Formula & Space group & Case & Functional & Remark & Result \\
\hline
InGaZnO4 & P2/m, monoclinic & Sn–Zn defect pair (Sn_Ga–Zn_Ga), Ga and Zn ordered in rows, charge +1, spin 1/2, about C1 symmetry, nucleus: In with 6 O at 2.15 to 2.23 Å, 4.64 Å from the atom with the most spin & DFT-HSE06 & - & e²Qq/h of ¹¹⁵In 186 MHz; asymmetry parameter of the electric-field-gradient (EFG) tensor 0.54; N↑ − N↓ in the atom's Voronoi cell 0.000 electrons; s-orbital spin population in the atom's PAW sphere -0.001 electrons; d-orbital spin population in the atom's PAW sphere 0.001 electrons \\
bixbyite In2O3 & - & N–Sn defect pair (N_O–Sn_In), charge +1, spin 1/2, on the In site with 6 O at a mean 2.18 Å, about C1 symmetry, nucleus: In with 5 O at 2.13 to 2.33 Å and 1 N at 2.22 Å, 2.22 Å from the atom with the most spin & DFT-HSE06 & the sign means little, as η is near 1 & e²Qq/h of ¹¹⁵In -77.4 MHz; asymmetry parameter of the electric-field-gradient (EFG) tensor 0.93 \\